First-principles data

We ran rev-vdW-DF2 on Hf$_3$PtS$_4$Te$_4$ (space group P2/m, no. 10) (+1% biaxial strain in the (100) plane) and found that its average volume per atom is 26.0 Å3/atom.
When Hf6GeAs2 (space group P-6) is calculated with r²SCAN, the ΔE relative to the P$\bar{6}$2m ordered structure (50% unlike pairs) is 5.933 meV per atom.
We ran PET-OMat-S (machine-learned potential) on Nb$_4$LiAlC$_2$ (space group P$\bar{6}$m2, no. 187) and found that its Voigt–Reuss–Hill shear modulus is 55.06 GPa, its VRH Young's modulus is 136.6 GPa, its c$_{11}$ is 236.4 GPa, its c$_{12}$ is 54.13 GPa, its c$_{13}$ is 41.12 GPa and its c$_{33}$ is 105.8 GPa.
When PtNi$_8$ (space group I4/mmm, no. 139) (no spin) is calculated with HSE, the calculated E$_g$ is 0.00 eV.